| Crystal | Space group | System | Method | Total spin moment per cell [μB] | Largest single-site spin moment (m_max) [μB] |
|---|---|---|---|---|---|
| Ba2ZnReO6 | Fm-3m | lead dopant on a barium site, sublattice concentration 1/8 | r²SCAN | 4 | 0.553 |
| Al3PAsSb | P1 | titanium dopant on an aluminum site (site 6 of 6), sublattice concentration 1/24 | r2SCAN+D3(BJ)-ATM | 1 | 0.842 |